Calculated properties

## CoPt2IrTe6 [R3m]
r2SCAN+rVV10 results
ΔHf: -0.23 eV per atom

## LiY4Co3C4 [Fmmm]
DFT (r2SCAN) results
density ρ: 5.19 g/cc
signed distance to the hull of all other phases (positive above): 53 meV per atom
E_coh: 5.53 eV per atom
density of states at the Fermi energy: 0.27 per eV per atom

## orthorhombic Cr₂RuSb₆ [No. 58]
r2SCAN+rVV10 results
density ρ: 7.77 g/cc
signed distance to the hull of all other phases (positive above): 27 meV per atom
E_coh: 3.58 eV per atom

## Al2S3 [I-42d]
DFT (r2SCAN) results
shear modulus G: 1 GPa
Young's modulus of elasticity: 3 GPa